Tl$_{6}$CdZr in No. 123 by r²SCAN => magnetic moment 0.00 μ_B/atom
MnCaSb$_{3}$ (110) in No. 57 by r²SCAN => electron work function 4.15 eV